{"compound": "near-interface O vacancy with 2 N substituted for 2 O beside it, for amorphous HfO2 on amorphous In2O3", "system": "d_int = 0.0 Å (in a-HfO2, from interface #1)", "method": "TASK", "remark": "one site in one model; the defect moves or rebonds away from this site; includes a wider rearrangement of the stack; the same calculation in HSE06 missed its lab check", "transition level above valence band of amorphous In2O3 (+3/+2) [eV]": 1.65, "transition level above valence band of amorphous In2O3 (+2/0) [eV]": 1.65}